Computed values

Crystal	Space group	Case	Theory	Remark	Substitutional energy [eV]
HfZrSn₂Se₈	P3m1	P atom occupying a Se lattice site (P_Se) (site 7 of 8), 1 in 32	DFT (PBEsol)	doubtful: it includes the strain energy of another functional's geometry	1.8
RbK₂TeH	P4/mmm	Se atom occupying a Te lattice site (Se_Te), 1 in 8	DFT (PBEsol)	-	0.0
Zr₃Mo₃N₄	R32	Ti atom occupying a Zr lattice site (Ti_Zr), 1 in 12	SevenNet-l3i5 (machine-learned potential)	-	-0.3
Pd4In3Al	R3	Cd substituting for In, 1 in 12	r2SCAN+SOC	doubtful: it includes the strain energy of another functional's geometry	0.6
Ag₂CdSiSe₃Te	Cm	Ga atom occupying a Cd lattice site (Ga_Cd), 1 in 4	PET-MAD-S 1.6 (machine-learned potential)	-	0.8
VNi₁₄Ga	P4/mmm	Pd atom occupying a Ni lattice site (Pd_Ni) (site 1 of 5), 1 in 28	DFT (PBEsol)	-	0.3
Hf₂PtNiSi₂	R3m	Ag atom occupying a Pt lattice site (Ag_Pt), 1 in 4	DFT (r2SCAN)	-	3.7
La₃ScO	R3̄m	N atom occupying an O lattice site (N_O), 1 in 7	DFT (PBEsol)	-	3.1
Sr₂AlBiO₆	P2₁/c	Ge atom occupying an Al lattice site (Ge_Al), 1 in 4	DFT (r2SCAN)	-	3.5
USb2	P4/nmm	Si substituting for Sb (5-fold site), 1 in 16	PET-OMat-S (machine-learned potential)	-	1.1
RhSi₂	C2/m	Au atom occupying a Rh lattice site (Au_Rh) (site 2 of 2), 1 in 12	hybrid DFT (HSE06)	-	2.4
Ti₃Ta₄NbC₄	P3m1	Zr atom occupying a Nb lattice site (Zr_Nb), 1 in 4	DFT (r2SCAN)	-	0.2
D019 Mn₃Ge	-	Sc atom occupying a Mn lattice site (Sc_Mn), 1 in 18	MACE-MPA-0 (machine-learned potential)	-	-0.1
L12 PtCu₃	-	Cd atom occupying a Pt lattice site (Cd_Pt), 1 in 8	hybrid DFT (HSE06)	-	0.4
4H-niobium diselenide	P6̄m2	Na atom occupying a Nb lattice site (Na_Nb) (site 1 of 3), 1 in 16	r2SCAN+D3(BJ)	doubtful: the cells may differ in a second way, such as a distortion that only some of them made, so their differences needn't come from the stated change	2.8
Ag5ZnIn	P4/mmm	Sn substituting for In, 1 in 4	DFT (PBEsol)	-	0.1
Ba₄Mg₃	I4/mmm	Sr atom occupying a Ba lattice site (Sr_Ba) (4-fold site), 1 in 20	DFT (r2SCAN)	-	0.0
Zr2FePtSb2	I-42d	Ru substituting for Fe, 1 in 4	optPBE-vdW	-	-0.4
calcium hexafluoroplatinate	R3̄	Lu atom occupying a Ca lattice site (Lu_Ca), 1 in 4	WC	-	-0.6
zinc-blende ZnS	F4̄3m	W atom occupying a Zn lattice site (W_Zn), 1 in 16	DFT (PBEsol)	-	4.6
copper(I) tetracyanoborate	P4̄3m	As atom occupying a B lattice site (As_B), 1 in 4	PET-MAD-S 1.6+D3(BJ) (machine-learned potential)	-	4.0
Ti₂AlN	P6₃/mmc	Nb atom occupying a Ti lattice site (Nb_Ti), 1 in 16	N12	-	0.7
MgAg₄Al₂	R3̄m	Sn atom occupying a Mg lattice site (Sn_Mg), 1 in 4	DFT (r2SCAN)	-	1.5
D011 nickel trialuminide	-	Cd atom occupying an Al lattice site (Cd_Al) (3-fold site), 1 in 24	mBEEF	doubtful: it includes the strain energy of another functional's geometry	1.1